First-principles data

With PBEsol, we obtain for BaCaCuAl (R3m, No. 160) a lowest ω_opt(Γ) (< 0 if imaginary) of 66.79 cm⁻¹, a basal-plane ρ_e-ph at room temperature of 61.27 μΩ cm, an e-ph resistivity at room temperature (I ∥ c) of 79.05 μΩ cm, an electron-phonon coupling parameter of 0.492 and a mean free path of electrons at room temperature of 4.362 nm.